| compound | symmetry | case | method | calculated E_gap [eV] |
|---|---|---|---|---|
| Ba2Ga2O5 | No. 46 | in the unit cell of Ba2In2O5 | HSE06 | 1.90 |